Calculations on the reaction Si-CH3 + HBr → Si-Br + CH4 of one molecule with one Si-CH3 bond in hydrogenated amorphous silicon carbide (SiC:H) with 42% H (modelled as Si40C44H60) (at one 1.88 Å bond picked for a low transition state, with the attacked Si bonded to 4 C, and the leaving C to 3 H and 1 Si at angles of 106°, 108° and 120° to the bond) with r²SCAN+rVV10 (remark: this method missed its lab check on reaction energies; the glass is a bond-switching model) yield a reaction free energy (25 °C, 1 bar of each gas, by-product in the gas phase) of -1.15 eV, a reaction free energy (400 °C, 1 bar of each gas, by-product in the gas phase) of -1.12 eV and a reaction free energy (900 °C, 1 bar of each gas, by-product in the gas phase) of -1.06 eV.

With HSE06, we obtain for a complex of a scandium dopant on a gallium site and a nitrogen self-interstitial in wurtzite GaN (space group P63mc, #186) (most favourable atomic arrangement for each defect charge) (remark: it may have changed its form; not checked against measurements) a formation energy at -2% (001) biaxial strain relative to the unstrained crystal, charge state -1, Fermi level at the valence band maximum of 576 meV.

With optB86b-vdW on r²SCAN geometries, we obtain for a rhodium dopant on a nickel site in NiSi (space group Pnma, #62) (chemical-potential range limited by precipitation of the pure elements or by vacancies forming spontaneously, without other compounds as competing phases) (remark: not checked against measurements) a Rh impurity formation energy in the Ni-rich limit, referenced to bulk Rh of -0.55 eV and a Rh impurity formation energy in the Si-rich limit, referenced to bulk Rh of -1.53 eV.

With r2SCAN, we obtain for an O atom (of a hydroxyl; neighbours In at 2.15 Å (which has 6 O), In at 2.36 Å (6 O), In at 2.47 Å (6 O); H at 0.972 Å; 0.97 Å from the defect) at interstitial H (charge -1; as a hydroxyl; nearest metals In at 2.7 Å, In at 2.9 Å, Ga at 3.1 Å, Ga at 3.2 Å and In at 3.2 Å) in amorphous mixed oxide of indium, gallium and zinc in the atomic proportions 1:2:1 (remark: such values missed their lab check; a learned potential made the glass; metals trap two of the electrons, and in HSE06 such forms are almost never as stable as charge +1; includes a lasting rearrangement of the glass) a NQCC C_Q for ¹⁷O of -6.08 MHz and a η_Q of 0.29.

Calculations on a Cl atom (bonded to 2 Zr of the surface) of reacted SOCl2 (split into ClOS (on O and Zr) and Cl (on Zr)) on clean (-111) face of ZrO2 in the monoclinic phase (surface concentration Γ = 0.75 nm⁻²) with PBEsol ΔSCF on r²SCAN+rVV10 geometries (remark: its lab check passed, but had no case like this; other products may be lower) yield a Cl 2p3/2 core ionization energy (relative to the vacuum level of the surface with no adsorbate, calibrated using one experimental peak) of 203.41 eV.

Calculations on a cadmium dopant on a germanium site in rutile GeO2 (charge 0, spin 1, about D2h symmetry, nucleus: Ge with 6 O at 1.87 to 1.89 Å, 3.46 Å from the atom with the most spin, mean of 4 alike) with PBEsol on HSE06 geometries (remark: not a gapped ground state in this method) yield a C_Q(⁷³Ge) of 12.0 MHz and a site spin magnetisation (Voronoi-cell integration) of -0.001 electrons.

Calculations on the reaction H2* → 2 H* on Ir(211) precovered with 1.8 CH2CHCH2 per nm² (1.09 nm² cell) with optB88-vdW//rev-vdW-DF2 (remark: the same calculation in rev-vdW-DF2 missed its lab check on clean surfaces' barriers; it may split as it lands; the saddle is mainly another motion than the bond's breaking) yield a barrier height from the adsorbed reactant to the transition state of 0.23 eV.

With LAK on r²SCAN geometries, we obtain for an O atom (bonded to 1 Ga and 3 Zn; 2.83 Å from the defect) at an O vacancy holding one H (charge -1; as H on metal; the missing O was bonded to 1 Ga and 2 Zn; nearest metals Ga at 1.6 Å, Zn at 1.7 Å, Zn at 2.3 Å, Zn at 3.1 Å and Zn at 3.2 Å) in amorphous mixed oxide of indium, gallium and zinc in the atomic proportions 1:1:4 (remark: such values missed their lab check; a learned potential made the glass; metals trap two of the electrons, and in HSE06 such forms are almost never as stable as charge +1) a NQCC C_Q for ¹⁷O of 2.47 MHz.

With transition-state theory on RPBE//r²SCAN+rVV10, we obtain for the etch step (*N)2(*NH)SiF + H2O(g) → (*N)2SiF(OH)···*NH2 (H2O adding across the Si-N back bond (to *NH)) on amorphous Si3N4 with 4.3 F and 4.3 NH per nm² (at the Si that starts bonded to F at 1.59, N at 1.69, N at 1.80 and N at 1.84 Å, 1.16 nm² cell) (remark: r2SCAN+rVV10 missed its lab check on barriers; its edge-sharing tetrahedra may be unusually reactive; one patch of a glass that a learned potential made; one site of one small amorphous model; the surface is metastable, as it has a lower form) a log10 of the rate of passage through the TS in s⁻¹ per free site from the gas-phase reactant at 1 Torr and 25 °C of -29.1, a log10 of the rate of passage through the TS in s⁻¹ per free site from the gas-phase reactant at 1 Torr and 250 °C of -15.9, a log10 of the rate of passage through the TS in s⁻¹ per free site from the gas-phase reactant at 1 Torr and 600 °C of -8.8 and a log10 of the elementary-step rate constant in s⁻¹ from the adsorbed state at T = 25 °C of -20.8.

With PBEsol on rescaled r²SCAN geometries, we obtain for the defect pair of aluminum and off-center chlorine, each replacing one ruthenium atom, in Ru (space group P6_3/mmc) (96-site supercell, pair separation 2.88 Å, lattice-site separation 2.71 Å, 1 common host neighbor, Cl coordinated by 3 Ru) (remark: the same calculation in r2SCAN missed its lab check on indium's pairs in Cu and Ag; may include binding to the vacancy beside Cl; the interaction reaches far, so further shells and periodic images may matter) a pair binding energy (positive when binding is favorable) of 0.165 eV.

Calculations on HfB2 (space group P6/mmm, #191) with PBEsol on rescaled r²SCAN geometries yield an E_form of -1.08 eV per atom. When it is measured, the formation enthalpy is -80 kcal/mol (298 K).

With TASK on r²SCAN geometries, we obtain for C_N-doped cubic BN (F-43m) at 1.56% N-site occupancy (1.3×10^21 cm^-3) (neutral impurities periodically arranged on sites of 3m symmetry, undoped crystal's r2SCAN cell dimensions, no spin-orbit interaction) (remark: not checked against measurements; another form is close in energy, and other methods may prefer it) a ΔE_V on doping (host-core aligned) of 0.111 eV, a band-unfolding weight of the VBM state of 77 %, a carbon character of the valence band edge of 7.0 %, a spin splitting at the top of the valence band (E_minority − E_majority) of -0.092 eV, a CBM shift upon doping, with host-core alignment of 0.041 eV and a conduction-band-edge spectral weight after doping of 100 %.